DFT results

Compound; System; Method; Remark; Shortest O–Mo bond length between adsorbate and surface [Å]; Intra-adsorbate C–H bond length [Å]; Internal C-C bond length of the adsorbate [Å]; Intra-adsorbate C–O bond length [Å]; Intra-adsorbate O–H bond length [Å]
CH3CH2OH(ad) on a Mo(110) slab preloaded with 2.3 acac ligands per nm²; 1.75 nm² cell, acac: acetylacetonate; rev-vdW-DF2; the layer has a lower arrangement that the search missed; 2.29; 1.10; 1.51; 1.46; 1.00